{"formula": "Ru2NiSn", "sg": "P4/mmm", "xc": "DFT (r2SCAN)", "second-order elastic constant C13 [GPa]": 190.2, "second-order elastic constant C33 [GPa]": 312.8, "second-order elastic constant C44 [GPa]": 167.8, "Poisson's ratio (Voigt–Reuss–Hill average)": 0.290, "vL (polycrystal) [km s⁻¹]": 5.852, "polycrystalline shear wave velocity [km s⁻¹]": 3.181}